Ge3Si3N8 (R3), -2.4% biaxial strain in the (0001) plane | DFT (PBEsol) (remark: doubtful) | energy relative to the unstrained cell 20.67 meV/atom